Simulation summary

According to LAK with a full core hole on r2SCAN geometries, an O atom (neighbours Ga at 1.83 Å (which has 4 O), In at 2.15 Å (5 O), In at 2.18 Å (5 O)) in amorphous InGaZnO4 of low density (5.24 g/cm³) (defect-free, quenched sample 5, 1 eV broadening, energy scale calibrated to ZnO's measured peak) (remark: such values missed their lab check; a learned potential made the glass) has a rising-edge energy at 0.25 Mb in the O K-edge absorption spectrum of 531.64 eV, a center of mass of the O K-edge XAS spectrum between 528 and 548 eV of 538.20 eV, an energy of the 1st of 2 peaks in the oxygen K-edge X-ray absorption spectrum of 533.2 eV and an O K-edge photoabsorption peak location (no. 2 of 2) of 541.3 eV.
At the r2SCAN with a full core hole level, an O atom (neighbours Zn at 1.96 Å (which has 4 O), Zn at 2.09 Å (4 O), In at 2.19 Å (6 O), In at 2.21 Å (6 O)) in amorphous In-Zn oxide (In:Zn = 1:2) (defect-free, quenched sample 3, 1 eV broadening, energy scale calibrated to ZnO's measured peak) (remark: such values missed their lab check; a learned potential made the glass) shows a rising-edge energy at 0.25 Mb in the O K-edge absorption spectrum of 531.85 eV, a center of mass of the O K-edge XAS spectrum between 528 and 548 eV of 538.45 eV, an energy of the 1st of 2 peaks in the oxygen K-edge X-ray absorption spectrum of 534.0 eV and an O K-edge photoabsorption peak location (no. 2 of 2) of 538.6 eV.
According to r2SCAN with a full core hole, an O atom (neighbours Zn at 1.83 Å (which has 4 O), Zn at 1.90 Å (4 O), Zn at 1.90 Å (4 O); 3.15 Å from the defect) at an O vacancy (charge 0; the missing O was bonded to 4 Zn; nearest metals Zn at 1.4 Å, Zn at 1.9 Å, Zn at 1.9 Å, Ga at 3.3 Å and Zn at 3.5 Å) in amorphous ternary oxide containing gallium and zinc in a mole ratio of 1 to 5 (smeared by 1 eV, energy axis anchored to the peak position measured for ZnO) (remark: such values missed their lab check; a learned potential made the glass) has a rising-edge energy at 0.25 Mb in the O K-edge absorption spectrum of 531.79 eV, a center of mass of the O K-edge XAS spectrum between 528 and 548 eV of 538.66 eV, an energy of the 1st of 3 peaks in the oxygen K-edge X-ray absorption spectrum of 533.5 eV, an O K-edge photoabsorption peak location (no. 2 of 3) of 536.6 eV and an energy position of peak 3 of 3 in the O K-edge absorption spectrum of 546.0 eV.
According to r2SCAN with a full core hole, an O atom (neighbours Ga at 1.85 Å (which has 4 O), Zn at 1.91 Å (4 O), In at 2.23 Å (5 O), In at 2.24 Å (6 O); 3.13 Å from the defect) at an O vacancy (charge +2; the missing O was bonded to 1 In and 2 Ga; nearest metals Ga at 1.7 Å, Ga at 2.2 Å, In at 2.3 Å, Zn at 3.1 Å and In at 3.3 Å) in amorphous mixed oxide of indium, gallium and zinc in the atomic proportions 2:1:1 (smeared by 1 eV, energy axis anchored to the peak position measured for ZnO) (remark: such values missed their lab check; a learned potential made the glass; includes a lasting rearrangement of the glass) has a rising-edge energy at 0.25 Mb in the O K-edge absorption spectrum of 532.25 eV, a center of mass of the O K-edge XAS spectrum between 528 and 548 eV of 538.86 eV, an energy of the 1st of 5 peaks in the oxygen K-edge X-ray absorption spectrum of 533.8 eV, an O K-edge photoabsorption peak location (no. 2 of 5) of 536.2 eV, an energy position of peak 3 of 5 in the O K-edge absorption spectrum of 538.1 eV and an O K-edge XANES peak energy (peak 4 of 5) of 542.2 eV.
According to LAK with a full core hole on r2SCAN geometries, an O atom (neighbours In at 2.12 Å (which has 6 O), In at 2.15 Å (3 O), In at 2.19 Å (6 O); 3.67 Å from the defect) at an O vacancy (charge 0; the missing O was bonded to 4 In; nearest metals In at 1.8 Å, In at 2.1 Å, In at 2.3 Å, In at 2.7 Å and Ga at 3.7 Å) in amorphous In-Ga oxide (In:Ga = 2:1) (1 eV broadening, energy scale calibrated to ZnO's measured peak) (remark: such values missed their lab check; a learned potential made the glass) has a rising-edge energy at 0.25 Mb in the O K-edge absorption spectrum of 530.89 eV, a center of mass of the O K-edge XAS spectrum between 528 and 548 eV of 538.13 eV, an energy of the 1st of 3 peaks in the oxygen K-edge X-ray absorption spectrum of 532.5 eV, an O K-edge photoabsorption peak location (no. 2 of 3) of 537.7 eV and an energy position of peak 3 of 3 in the O K-edge absorption spectrum of 543.8 eV.
According to LAK with a full core hole on r2SCAN geometries, an O atom (neighbours Ga at 1.92 Å (which has 5 O), In at 2.09 Å (5 O), In at 2.16 Å (6 O), In at 2.47 Å (5 O); 3.69 Å from the defect) at an O vacancy (charge +2; the missing O was bonded to 2 In and 2 Ga; nearest metals In at 2.2 Å, Ga at 2.2 Å, Ga at 2.3 Å, In at 2.4 Å and In at 3.0 Å) in amorphous mixed oxide of indium, gallium and zinc in the atomic proportions 3:2:1 (smeared by 1 eV, energy axis anchored to the peak position measured for ZnO) (remark: such values missed their lab check; a learned potential made the glass; includes a lasting rearrangement of the glass) has a rising-edge energy at 0.25 Mb in the O K-edge absorption spectrum of 531.85 eV, a center of mass of the O K-edge XAS spectrum between 528 and 548 eV of 538.70 eV, an energy of the 1st of 4 peaks in the oxygen K-edge X-ray absorption spectrum of 533.3 eV, an O K-edge photoabsorption peak location (no. 2 of 4) of 536.0 eV, an energy position of peak 3 of 4 in the O K-edge absorption spectrum of 538.1 eV and an O K-edge XANES peak energy (peak 4 of 4) of 546.1 eV.
According to r2SCAN with half a core hole, an O atom (neighbours In at 2.11 Å (which has 6 O), In at 2.13 Å (6 O), In at 2.20 Å (5 O), In at 2.35 Å (6 O); 2.3 Å from the defect) at an O vacancy (charge +2; the missing O was bonded to 4 In; nearest metals In at 2.1 Å, In at 2.3 Å, In at 2.6 Å, In at 2.7 Å and In at 3.3 Å) in amorphous In2O3 (1 eV broadening, energy scale calibrated to ZnO's measured peak) (remark: such values missed their lab check; a learned potential made the glass) has a rising-edge energy at 0.25 Mb in the O K-edge absorption spectrum of 531.36 eV, a center of mass of the O K-edge XAS spectrum between 528 and 548 eV of 538.53 eV, an energy of the 1st of 4 peaks in the oxygen K-edge X-ray absorption spectrum of 533.6 eV, an O K-edge photoabsorption peak location (no. 2 of 4) of 537.8 eV, an energy position of peak 3 of 4 in the O K-edge absorption spectrum of 539.9 eV and an O K-edge XANES peak energy (peak 4 of 4) of 543.1 eV.
At the r2SCAN with a full core hole level, an O atom (of a hydroxyl; neighbours Zn at 1.95 Å (which has 4 O), Zn at 2.07 Å (4 O), Zn at 2.17 Å (4 O); H at 1.011 Å; 1.01 Å from the defect) at interstitial H (charge +1; as a hydroxyl; nearest metals Zn at 2.3 Å, Zn at 2.4 Å, Zn at 2.8 Å, Zn at 2.8 Å and Zn at 2.8 Å) in amorphous In-Zn oxide (In:Zn = 1:5) (1 eV broadening, energy scale calibrated to ZnO's measured peak) (remark: such values missed their lab check; a learned potential made the glass) shows a rising-edge energy at 0.25 Mb in the O K-edge absorption spectrum of 533.40 eV, a center of mass of the O K-edge XAS spectrum between 528 and 548 eV of 539.59 eV, an energy of the 1st of 2 peaks in the oxygen K-edge X-ray absorption spectrum of 535.3 eV and an O K-edge photoabsorption peak location (no. 2 of 2) of 539.4 eV.
At the LAK with a full core hole on r2SCAN geometries level, an O atom (neighbours Ga at 1.97 Å (which has 5 O), Zn at 2.04 Å (4 O), In at 2.09 Å (5 O), In at 2.33 Å (7 O)) in amorphous In-Ga-Zn oxide (In:Ga:Zn = 5:1:3) (defect-free, quenched sample 5, 1 eV broadening, energy scale calibrated to ZnO's measured peak) (remark: such values missed their lab check; a learned potential made the glass) shows a rising-edge energy at 0.25 Mb in the O K-edge absorption spectrum of 531.57 eV, a center of mass of the O K-edge XAS spectrum between 528 and 548 eV of 538.83 eV, an energy of the 1st of 2 peaks in the oxygen K-edge X-ray absorption spectrum of 532.9 eV and an O K-edge photoabsorption peak location (no. 2 of 2) of 541.3 eV.
According to r2SCAN with half a core hole, an O atom (neighbours Ga at 1.85 Å (which has 4 O), Ga at 1.88 Å (5 O), In at 2.14 Å (5 O)) in amorphous mixed oxide of indium, gallium and zinc in the atomic proportions 2:3:1 (quenched configuration 2, free of defects, after an energy-lowering rearrangement, broadening width 1 eV, measured ZnO peak used as the energy calibration standard) (remark: such values missed their lab check; a learned potential made the glass) has a rising-edge energy at 0.25 Mb in the O K-edge absorption spectrum of 531.97 eV, a center of mass of the O K-edge XAS spectrum between 528 and 548 eV of 539.30 eV, an energy of the 1st of 3 peaks in the oxygen K-edge X-ray absorption spectrum of 534.0 eV, an O K-edge photoabsorption peak location (no. 2 of 3) of 539.6 eV and an energy position of peak 3 of 3 in the O K-edge absorption spectrum of 546.5 eV.
At the r2SCAN with half a core hole level, an O atom (neighbours Ga at 1.79 Å (which has 4 O), Zn at 1.94 Å (5 O), Zn at 1.95 Å (4 O)) in amorphous ternary oxide containing gallium and zinc in a mole ratio of 1 to 1 (melt-quench model no. 2, without defects, 1 eV smearing, energy calibration from the experimental ZnO peak position) (remark: such values missed their lab check; a learned potential made the glass) shows a rising-edge energy at 0.25 Mb in the O K-edge absorption spectrum of 532.13 eV, a center of mass of the O K-edge XAS spectrum between 528 and 548 eV of 538.98 eV, an energy of the 1st of 3 peaks in the oxygen K-edge X-ray absorption spectrum of 535.8 eV, an O K-edge photoabsorption peak location (no. 2 of 3) of 538.1 eV and an energy position of peak 3 of 3 in the O K-edge absorption spectrum of 543.3 eV.
According to r2SCAN with half a core hole, an O atom (neighbours Ga at 1.82 Å (which has 4 O), Ga at 1.86 Å (4 O), Ga at 2.13 Å (5 O)) in Ga2O3 in the amorphous phase (quenched configuration 6, free of defects, after an energy-lowering rearrangement, broadening width 1 eV, measured ZnO peak used as the energy calibration standard) (remark: such values missed their lab check; a learned potential made the glass) has a rising-edge energy at 0.25 Mb in the O K-edge absorption spectrum of 532.09 eV, a center of mass of the O K-edge XAS spectrum between 528 and 548 eV of 539.25 eV, an energy of the 1st of 2 peaks in the oxygen K-edge X-ray absorption spectrum of 535.3 eV and an O K-edge photoabsorption peak location (no. 2 of 2) of 539.4 eV.
At the r2SCAN with a full core hole level, a random O atom in amorphous ternary oxide containing gallium and zinc in a mole ratio of 1 to 2 (pristine) (remark: such values missed their lab check; a learned potential made the glass) shows a photon energy at which the O K-edge cross-section first reaches 0.25 Mb, averaged over the 11 sites bonded to 1 Ga and 2 Zn (1 eV broadening, calibrated to the measured ZnO peak) of 532.22 eV, a photon energy at which the O K-edge cross-section first reaches 0.25 Mb, averaged over the 18 sites bonded to 1 Ga and 3 Zn (1 eV broadening, calibrated to the measured ZnO peak) of 532.52 eV, a site-averaged O K-edge XANES onset energy (6 sites with 4 Zn nearest neighbors, 0.25 Mb cross-section criterion, 1 eV broadening, energy scale aligned with the measured ZnO peak) of 532.15 eV, an E_centroid (O K-edge XAS, 528–548 eV, 1 eV broadening, calibrated to expt. ZnO peak, avg. of 56 sites) of 538.67 eV, a spectral centre of mass of the O K-edge absorption (528 to 548 eV, 1 eV smearing, calibrated using the measured peak of ZnO, minimum among 56 sites) of 538.27 eV and an O K-edge absorption centroid (528–548 eV, 1 eV broadening, calibrated to the measured ZnO peak, maximum over 56 sites) of 539.09 eV.
According to r2SCAN with a full core hole, an O atom (neighbours Ga at 1.80 Å (which has 4 O), Ga at 1.85 Å (5 O), Ga at 1.88 Å (5 O)) in amorphous ternary oxide containing gallium and zinc in a mole ratio of 5 to 1 (melt-quench model no. 4, without defects, 1 eV smearing, energy calibration from the experimental ZnO peak position) (remark: such values missed their lab check; a learned potential made the glass) has a rising-edge energy at 0.25 Mb in the O K-edge absorption spectrum of 532.98 eV, a center of mass of the O K-edge XAS spectrum between 528 and 548 eV of 539.57 eV, an energy of the 1st of 3 peaks in the oxygen K-edge X-ray absorption spectrum of 534.7 eV, an O K-edge photoabsorption peak location (no. 2 of 3) of 538.2 eV and an energy position of peak 3 of 3 in the O K-edge absorption spectrum of 540.9 eV.
At the r2SCAN with half a core hole level, an O atom (neighbours Ga at 2.01 Å (which has 6 O), In at 2.14 Å (5 O), In at 2.19 Å (6 O)) in amorphous mixed oxide of indium, gallium and zinc in the atomic proportions 4:1:1 (quenched configuration 5, free of defects, after an energy-lowering rearrangement, broadening width 1 eV, measured ZnO peak used as the energy calibration standard) (remark: such values missed their lab check; a learned potential made the glass) shows a rising-edge energy at 0.25 Mb in the O K-edge absorption spectrum of 530.71 eV, a center of mass of the O K-edge XAS spectrum between 528 and 548 eV of 538.29 eV, an energy of the 1st of 4 peaks in the oxygen K-edge X-ray absorption spectrum of 532.8 eV, an O K-edge photoabsorption peak location (no. 2 of 4) of 535.9 eV, an energy position of peak 3 of 4 in the O K-edge absorption spectrum of 539.8 eV and an O K-edge XANES peak energy (peak 4 of 4) of 546.0 eV.
At the r2SCAN with half a core hole level, an O atom (of a hydroxyl; neighbours In at 2.20 Å (which has 6 O), In at 2.23 Å (6 O), In at 2.29 Å (6 O); H at 0.995 Å; 1.0 Å from the defect) at interstitial H (charge +1; as a hydroxyl; nearest metals In at 2.6 Å, In at 2.7 Å, In at 2.7 Å, In at 2.8 Å and In at 3.0 Å) in amorphous ternary oxide containing indium and zinc in a mole ratio of 5 to 1 (smeared by 1 eV, energy axis anchored to the peak position measured for ZnO) (remark: such values missed their lab check; a learned potential made the glass) shows a rising-edge energy at 0.25 Mb in the O K-edge absorption spectrum of 533.40 eV, a center of mass of the O K-edge XAS spectrum between 528 and 548 eV of 539.77 eV, an energy of the 1st of 2 peaks in the oxygen K-edge X-ray absorption spectrum of 535.2 eV and an O K-edge photoabsorption peak location (no. 2 of 2) of 539.8 eV.
According to r2SCAN with a full core hole, an O atom (of a hydroxyl; neighbours Zn at 1.94 Å (which has 4 O), In at 2.29 Å (5 O), In at 2.33 Å (6 O); H at 0.969 Å; 0.97 Å from the defect) at interstitial H (charge +1; as a hydroxyl; nearest metals Zn at 2.3 Å, Zn at 2.5 Å, In at 2.6 Å, In at 2.8 Å and In at 2.8 Å) in amorphous In-Ga-Zn oxide (In:Ga:Zn = 3:1:1) (1 eV broadening, energy scale calibrated to ZnO's measured peak) (remark: such values missed their lab check; a learned potential made the glass; includes a lasting rearrangement of the glass) has a rising-edge energy at 0.25 Mb in the O K-edge absorption spectrum of 533.23 eV, a center of mass of the O K-edge XAS spectrum between 528 and 548 eV of 539.53 eV, an energy of the 1st of 3 peaks in the oxygen K-edge X-ray absorption spectrum of 535.5 eV, an O K-edge photoabsorption peak location (no. 2 of 3) of 538.2 eV and an energy position of peak 3 of 3 in the O K-edge absorption spectrum of 545.0 eV.
At the LAK with a full core hole on r2SCAN geometries level, an O atom (neighbours In at 2.08 Å (which has 6 O), In at 2.15 Å (6 O), In at 2.17 Å (6 O), In at 2.59 Å (6 O)) in amorphous ternary oxide containing indium and zinc in a mole ratio of 1 to 1 (melt-quench model no. 5, without defects, 1 eV smearing, energy calibration from the experimental ZnO peak position) (remark: such values missed their lab check; a learned potential made the glass) shows a rising-edge energy at 0.25 Mb in the O K-edge absorption spectrum of 531.15 eV, a center of mass of the O K-edge XAS spectrum between 528 and 548 eV of 538.20 eV, an energy of the 1st of 4 peaks in the oxygen K-edge X-ray absorption spectrum of 532.7 eV, an O K-edge photoabsorption peak location (no. 2 of 4) of 537.8 eV, an energy position of peak 3 of 4 in the O K-edge absorption spectrum of 544.1 eV and an O K-edge XANES peak energy (peak 4 of 4) of 546.7 eV.
According to r2SCAN with half a core hole, an O atom (neighbours Ga at 1.87 Å (which has 4 O), Ga at 1.87 Å (4 O), Ga at 2.07 Å (3 O); 3.14 Å from the defect) at an O vacancy (charge 0; the missing O was bonded to 3 Ga; nearest metals Ga at 1.4 Å, Ga at 1.5 Å, Ga at 2.8 Å, Ga at 3.4 Å and Ga at 3.6 Å) in amorphous Ga-Zn oxide (Ga:Zn = 2:1) (1 eV broadening, energy scale calibrated to ZnO's measured peak) (remark: such values missed their lab check; a learned potential made the glass; includes a lasting rearrangement of the glass) has a rising-edge energy at 0.25 Mb in the O K-edge absorption spectrum of 532.57 eV, a center of mass of the O K-edge XAS spectrum between 528 and 548 eV of 538.75 eV and an O K-edge XAS peak position (only peak) of 535.3 eV.
According to r2SCAN with a full core hole, an O atom (neighbours Ga at 1.90 Å (which has 5 O), Ga at 1.91 Å (5 O), In at 2.15 Å (5 O)) in amorphous ternary oxide containing indium and gallium in a mole ratio of 1 to 2 (melt-quench model no. 5, without defects, 1 eV smearing, energy calibration from the experimental ZnO peak position) (remark: such values missed their lab check; a learned potential made the glass) has a rising-edge energy at 0.25 Mb in the O K-edge absorption spectrum of 531.91 eV, a center of mass of the O K-edge XAS spectrum between 528 and 548 eV of 539.12 eV, an energy of the 1st of 3 peaks in the oxygen K-edge X-ray absorption spectrum of 534.0 eV, an O K-edge photoabsorption peak location (no. 2 of 3) of 537.3 eV and an energy position of peak 3 of 3 in the O K-edge absorption spectrum of 540.9 eV.
According to r2SCAN with a full core hole, a random O atom in amorphous ternary oxide containing indium and zinc in a mole ratio of 2 to 1 (pristine) (remark: such values missed their lab check; a learned potential made the glass) has a site-averaged O K-edge XANES onset energy (64 sites, 0.25 Mb cross-section criterion, 1 eV broadening, energy scale aligned with the measured ZnO peak) of 531.56 eV, a 64-site minimum of the O K-shell photoabsorption threshold Eth (0.25 Mb crossing, 1 eV smearing, calibrated to the experimental ZnO peak position) of 530.81 eV, a max E_onset of the O K edge (64 sites, σ_abs = 0.25 Mb, broadening 1 eV, aligned to exp. ZnO peak) of 532.76 eV, a 1σ scatter of the O K-edge XAS onset over 64 sites of 0.33 eV, a photon energy at which the O K-edge cross-section first reaches 0.25 Mb, averaged over the 4 sites bonded to 2 In and 1 Zn (1 eV broadening, calibrated to the measured ZnO peak) of 531.10 eV and a photon energy at which the O K-edge cross-section first reaches 0.25 Mb, averaged over the 9 sites bonded to 2 In and 2 Zn (1 eV broadening, calibrated to the measured ZnO peak) of 531.64 eV.
According to r2SCAN with half a core hole, an O atom (neighbours Ga at 1.86 Å (which has 4 O), Ga at 1.96 Å (3 O), In at 2.14 Å (6 O); 2.28 Å from the defect) at an O vacancy (charge 0; the missing O was bonded to 3 Ga; nearest metals Ga at 1.2 Å, Ga at 1.7 Å, Ga at 3.0 Å, Zn at 3.1 Å and Ga at 3.5 Å) in amorphous mixed oxide of indium, gallium and zinc in the atomic proportions 1:4:1 (smeared by 1 eV, energy axis anchored to the peak position measured for ZnO) (remark: such values missed their lab check; a learned potential made the glass) has a rising-edge energy at 0.25 Mb in the O K-edge absorption spectrum of 532.27 eV, a center of mass of the O K-edge XAS spectrum between 528 and 548 eV of 538.73 eV, an energy of the 1st of 3 peaks in the oxygen K-edge X-ray absorption spectrum of 534.2 eV, an O K-edge photoabsorption peak location (no. 2 of 3) of 538.5 eV and an energy position of peak 3 of 3 in the O K-edge absorption spectrum of 545.5 eV.
At the r2SCAN with a full core hole level, an O atom (neighbours In at 2.00 Å (which has 6 O), In at 2.10 Å (6 O), In at 2.10 Å (5 O); 3.4 Å from the defect) at an O vacancy (charge 0; the missing O was bonded to 2 In and 2 Zn; nearest metals Zn at 1.6 Å, In at 1.7 Å, In at 2.4 Å, Zn at 2.4 Å and Zn at 3.7 Å) in amorphous mixed oxide of indium, gallium and zinc in the atomic proportions 2:1:3 (smeared by 1 eV, energy axis anchored to the peak position measured for ZnO) (remark: such values missed their lab check; a learned potential made the glass) shows a rising-edge energy at 0.25 Mb in the O K-edge absorption spectrum of 531.32 eV, a center of mass of the O K-edge XAS spectrum between 528 and 548 eV of 538.34 eV, an energy of the 1st of 2 peaks in the oxygen K-edge X-ray absorption spectrum of 532.8 eV and an O K-edge photoabsorption peak location (no. 2 of 2) of 539.6 eV.
According to r2SCAN with a full core hole, an O atom (neighbours Ga at 1.82 Å (which has 4 O), Ga at 1.88 Å (4 O), In at 2.11 Å (5 O)) in amorphous mixed oxide of indium, gallium and zinc in the atomic proportions 1:3:2 (melt-quench model no. 6, without defects, 1 eV smearing, energy calibration from the experimental ZnO peak position) (remark: such values missed their lab check; a learned potential made the glass) has a rising-edge energy at 0.25 Mb in the O K-edge absorption spectrum of 532.38 eV, a center of mass of the O K-edge XAS spectrum between 528 and 548 eV of 538.88 eV, an energy of the 1st of 4 peaks in the oxygen K-edge X-ray absorption spectrum of 534.5 eV, an O K-edge photoabsorption peak location (no. 2 of 4) of 537.6 eV, an energy position of peak 3 of 4 in the O K-edge absorption spectrum of 540.7 eV and an O K-edge XANES peak energy (peak 4 of 4) of 546.5 eV.
At the r2SCAN with half a core hole level, an O atom (neighbours Ga at 1.86 Å (which has 4 O), In at 2.09 Å (4 O), In at 2.10 Å (6 O)) in amorphous mixed oxide of indium, gallium and zinc in the atomic proportions 2:1:2 (melt-quench model no. 7, without defects, 1 eV smearing, energy calibration from the experimental ZnO peak position) (remark: such values missed their lab check; a learned potential made the glass) shows a rising-edge energy at 0.25 Mb in the O K-edge absorption spectrum of 531.89 eV, a center of mass of the O K-edge XAS spectrum between 528 and 548 eV of 538.48 eV, an energy of the 1st of 2 peaks in the oxygen K-edge X-ray absorption spectrum of 533.7 eV and an O K-edge photoabsorption peak location (no. 2 of 2) of 536.0 eV.
According to r2SCAN with a full core hole, an O atom (neighbours Ga at 1.86 Å (which has 4 O), Ga at 1.87 Å (5 O), In at 2.05 Å (5 O); 3.35 Å from the defect) at an O vacancy (charge 0; the missing O was bonded to 1 In and 2 Ga; nearest metals Ga at 1.3 Å, Ga at 1.4 Å, In at 2.6 Å, Ga at 3.3 Å and In at 3.7 Å) in amorphous In-Ga oxide (In:Ga = 1:5) (1 eV broadening, energy scale calibrated to ZnO's measured peak) (remark: such values missed their lab check; a learned potential made the glass) has a rising-edge energy at 0.25 Mb in the O K-edge absorption spectrum of 532.45 eV, a center of mass of the O K-edge XAS spectrum between 528 and 548 eV of 538.84 eV, an energy of the 1st of 2 peaks in the oxygen K-edge X-ray absorption spectrum of 534.2 eV and an O K-edge photoabsorption peak location (no. 2 of 2) of 537.9 eV.
According to LAK with a full core hole on r2SCAN geometries, an O atom (neighbours Ga at 1.81 Å (which has 4 O), In at 2.07 Å (4 O), In at 2.42 Å (6 O); 2.03 Å from the defect) at an O vacancy (charge +2; the missing O was bonded to 1 In and 2 Ga; nearest metals Ga at 2.0 Å, In at 2.4 Å, Ga at 3.0 Å, Ga at 3.1 Å and Ga at 3.2 Å) in amorphous mixed oxide of indium, gallium and zinc in the atomic proportions 1:2:1 (smeared by 1 eV, energy axis anchored to the peak position measured for ZnO) (remark: such values missed their lab check; a learned potential made the glass) has a rising-edge energy at 0.25 Mb in the O K-edge absorption spectrum of 531.07 eV, a center of mass of the O K-edge XAS spectrum between 528 and 548 eV of 538.11 eV, an energy of the 1st of 4 peaks in the oxygen K-edge X-ray absorption spectrum of 532.9 eV, an O K-edge photoabsorption peak location (no. 2 of 4) of 535.7 eV, an energy position of peak 3 of 4 in the O K-edge absorption spectrum of 538.6 eV and an O K-edge XANES peak energy (peak 4 of 4) of 544.1 eV.